1. HfNBr2* dissociation to HfNBr* + Br* on the HfN(100) surface exposing both Hf and N: RPBE//rev-vdW-DF2 (remark: this method puts whole depositions too far uphill; the program warned about an electronic state) reaction energy with each species adsorbed separately 0.23 eV
2. the reaction Ti(Cp)* → Ti* + (Cp)* on Si-terminated C49-TiSi2(021) (axes a < c < b): optB88-vdW//rev-vdW-DF2 (remark: this method puts whole depositions too far uphill) reaction energy with each species adsorbed separately 1.97 eV
3. a-HfO2 slab with 6.7 surface OH per nm², reaction O-[C5H13O2Si]* + Hf(OtBu)4 → O-Hf(OtBu)3* + [C5H13O2Si]OtBu* (Hf(OtBu)4 = tetrakis(tert-butoxo)hafnium) at a full inhibitor layer of trimethoxy(propyl)silane (bound by Si(nPr)(OMe)3 + H* → SiC5H13O2* + CH4O; 2.5 per nm²), 1.19 nm² cell: ωB97M-V//r2SCAN+rVV10 (remark: not checked against measurements; one patch of a glass that a learned potential made; other bonds change too) reaction energy before product desorption, relative to the separated reactants 0.54 eV
4. cyclo[C(CHCH)CHCHCHCH](ads) + O(ads) → cyclo[C(CHC)CHCHCHCH](ads) + OH(ads) on Ru(10-11): rev-vdW-DF2 (remark: not checked against measurements) reaction energy with each species adsorbed separately 0.18 eV
5. amorphous phase of Si4O5N2, reaction Si-N + H2O → Si-OH + H-N of one molecule with one Si-N bond, mean over 3 typical bonds: rev-vdW-DF2 on r2SCAN+rVV10 geometries (remark: the same calculation in r2SCAN+rVV10 missed its lab check on reaction energies; a learned potential made the glass; at some sites the attacked bond doesn't fully break) Δ_rE relative to the infinitely separated molecule and glass, negative if exoergic 0.57 eV
6. the reaction MoHCp(CO)* → MoH(Cp)* + CO* on Mo(110): RPBE//rev-vdW-DF2 (remark: this method puts whole depositions too far uphill) reaction energy with each species adsorbed separately 1.02 eV
7. the reaction AlH2I* → AlHI* + H* on Cu(111): RPBE//rev-vdW-DF2 (remark: this method puts whole depositions too far uphill; an adsorbate has partly split) reaction energy with each species adsorbed separately -0.08 eV
8. CH3NH2* → CH3* + NH2* on TaN(10-11) (ε phase, N-term.): RPBE//rev-vdW-DF2 (remark: not checked against measurements) reaction energy with each species adsorbed separately -1.31 eV
9. surface step NH3* + Cl* ⟶ NH2* + HCl* on tetragonal MoSi2(112) terminated by Si: RPBE//rev-vdW-DF2 (remark: not checked against measurements) reaction energy with each species adsorbed separately 1.15 eV
10. Rh(C2H4)(PF3)2* fragmentation step giving Rh(PF3)2* + C2H4* on a RhAl(110) slab with an Al/Rh mixed termination: RPBE//rev-vdW-DF2 (remark: this method puts whole depositions too far uphill) reaction energy with each species adsorbed separately -0.65 eV
11. the reaction cyclo[CCCCHCHCH]* → CCHCHCHCC* on Ir(211): r2SCAN+rVV10//rev-vdW-DF2 (remark: not checked against measurements) reaction energy with each species adsorbed separately -0.47 eV
12. surface reaction Al(CH3)2ClI(ads) + TaI4(ads) → Ta(CH3)I4(ads) + Al(CH3)ClI(ads) on Al-terminated Al3Ta(110): optB88-vdW//rev-vdW-DF2 (remark: this method puts whole depositions too far uphill) reaction energy with each species adsorbed separately 0.69 eV
13. amorphous phase of InGaZnO4, reaction Ga-O + HF → Ga-F + H-O of one molecule with one Ga-O bond, at one 1.92 Å bond picked as typical, with the attacked Ga bonded to 5 O, and the leaving O to 1 Ga, 2 Zn and 1 In at angles of 102°, 105° and 109° to the bond: PBE0-D3(BJ) on r2SCAN+rVV10 geometries (remark: the same calculation in r2SCAN+rVV10 missed its lab check on reaction energies; a learned potential made the glass; other bonds change too; the search is unsure in glasses with a metal; the molecule falls apart with no barrier; the attacked bond doesn't fully break; includes a lasting rearrangement of the glass) Δ_rE relative to the infinitely separated molecule and glass, negative if exoergic -0.44 eV
14. clean germanium (100) surface with buckled Ge-Ge dimers and p(2×2) periodicity, etch step (*Ge)2(*GeF)GeF → the surface without it + GeF2(g) (GeF2 leaving, with its neighbour's F; once the site has reacted with 1 F2), 1.28 nm² cell: RPBE//r2SCAN+rVV10 (remark: r2SCAN+rVV10 missed its lab check on desorption; for the first to leave a perfect terrace) ΔE_rxn including desorption of the products 1.97 eV, desorption energy of the product molecule 0.44 eV
15. reaction Si2H6* → SiH3SiH2* + H* on Si-terminated CoSi2(111) precovered with 6.3 CH2CHCH2 per nm², 1.12 nm² cell: RPBE//rev-vdW-DF2 (remark: not checked against measurements; the surface itself rearranges; the layer rearranges into a higher form than its reference, and a lower one may exist; the search may have missed a lower arrangement of the layer) reaction energy with each species adsorbed separately 1.57 eV
16. hydroxylated α-cristobalite SiO2(101) with 4.9 single silanols per nm², reaction O-Hf(NEt2)3* + O → O-Hf(NEt2)2(NEtCHMe)* + OH (hydrogen abstraction by a radical; following O-H* + Hf(NEt2)4 → O-Hf(NEt2)3* + HNEt2; the grafted Hf is bonded to one O and one OH of the surface), 1.63 nm² cell: r2SCAN+rVV10 (remark: not checked against measurements) reaction energy from separated reactants to separated products -0.81 eV
17. the reaction CH3OH* → CH3O* + H* on Al/Co-terminated CoAl(110): rev-vdW-DF2 (remark: not checked against measurements) reaction energy with each species adsorbed separately -1.27 eV
18. SiCl3I* dissociation to SiCl2I* + Cl* on the NiSi(111) surface exposing both Ni and Si: rev-vdW-DF2 (remark: not checked against measurements) reaction energy with each species adsorbed separately -1.64 eV
19. splitting of chemisorbed CH2CNH into adsorbed CH2CN and a hydrogen adatom on Si-terminated NiSi2(111): RPBE//rev-vdW-DF2 (remark: not checked against measurements) reaction energy with each species adsorbed separately 0.18 eV
20. bare Co(0001) surface, reaction Hf(NMe2)4 → C8H23HfN4* + H* (by C-H scission; Hf(NMe2)4 = tetrakis(dimethylamido)hafnium) at a full inhibitor layer of (dimethylamino)trimethylsilane (bound by SiMe3(NMe2) → SiC5H14N* + ½ H2; 2.0 per nm²), less one molecule per cell,, 1.47 nm² cell: rev-vdW-DF2//r2SCAN+rVV10 (remark: not checked against measurements) reaction energy before product desorption, relative to the separated reactants -1.66 eV
21. CHOH* → COH* + H* on W(110): rev-vdW-DF2 (remark: not checked against measurements) reaction energy with each species adsorbed separately -0.87 eV
22. surface reaction SiIN(CH3)2_ads → N(CH3)2_ads + SiI_ads on tetragonal WSi2(112), Si termination: optB88-vdW//rev-vdW-DF2 (remark: not checked against measurements) reaction energy with each species adsorbed separately -0.09 eV
23. CH2CHC* → CHCHC* + H* on Rh(211): optB88-vdW//rev-vdW-DF2 (remark: not checked against measurements) reaction energy with each species adsorbed separately -0.23 eV
24. amorphous WO3 slab with a surface OH density of 4.1 per nm², modeling the native oxide on tungsten, reaction [C2H3O2]* + HfCl4 → Cl* + [C2H3O2]HfCl3 at a full inhibitor layer of acetic acid (bound by AcOH + OH* → C2H3O2* + H2O; 3.4 per nm²), less one molecule per cell,, 1.46 nm² cell: optB88-vdW//r2SCAN+rVV10 (remark: not checked against measurements; in the adsorbed product the ligand only bridges to the surface; one patch of a glass that a learned potential made) reaction energy before product desorption, relative to the separated reactants -0.36 eV
25. reaction Ti(N(CH3)2)2(NH3)(Cp)* → Ti(N(CH3)2)2(Cp)* + NH3* on N/Ti-terminated TiN(100): r2SCAN+rVV10//rev-vdW-DF2 (remark: this method puts whole depositions too far uphill) reaction energy with each species adsorbed separately -1.21 eV
26. the reaction H2* + O* → OH* + H* on Mo/N-terminated β-Mo2N(001): optB88-vdW//rev-vdW-DF2 (remark: not checked against measurements) reaction energy with each species adsorbed separately 0.07 eV
27. a-Al2O3 slab with 7.2 surface OH per nm², reaction [C6H13S]* + MoCl5 → Cl* + [C6H13S]MoCl4 at a full inhibitor layer of hexanethiol (bound by HexSH + OH* → C6H13S* + H2O; 4.5 per nm²), less one molecule per cell,, 1.11 nm² cell: optB88-vdW//r2SCAN+rVV10 (remark: not checked against measurements; one patch of a glass that a learned potential made; the separated products may be too high; the slab has a lower form) reaction energy from the separated reactants to the separated products 0.23 eV
28. hydrogenated amorphous SiC with 42 atomic percent hydrogen (simulated as Si40C44H60), reaction Si-Si + H2 → Si-H + H-Si of one molecule with one Si-Si bond, at one 2.41 Å bond picked as typical, with the attacked Si bonded to 3 C and 1 Si, and the leaving Si to 3 C and 1 Si at angles of 100°, 104° and 118° to the bond: PBE0-D3(BJ) on r2SCAN+rVV10 geometries (remark: the same calculation in r2SCAN+rVV10 missed its lab check on reaction energies; the glass is a bond-switching model) Δ_rE relative to the infinitely separated molecule and glass, negative if exoergic 0.06 eV
29. the reaction NiCl* → Ni* + Cl* on Al/Ni-terminated NiAl(110): r2SCAN+rVV10//rev-vdW-DF2 (remark: this method puts whole depositions too far uphill) reaction energy with each species adsorbed separately 0.41 eV
30. surface reaction MoF5(ads) + SiI3(ads) → MoF4(ads) + SiFI3(ads) on Si-terminated Mo3Si(110): RPBE//rev-vdW-DF2 (remark: this method puts whole depositions too far uphill; a bond is so stretched that an adsorbate may be little more than its pieces) reaction energy with each species adsorbed separately -0.68 eV
31. reaction AlH(CH3)2* → Al(CH3)2* + H* on Al-terminated θ-CuAl2(001) precovered with 15.7 Al per nm², 1.46 nm² cell: RPBE//rev-vdW-DF2 (remark: this method puts whole depositions too far uphill) reaction energy with each species adsorbed separately 0.03 eV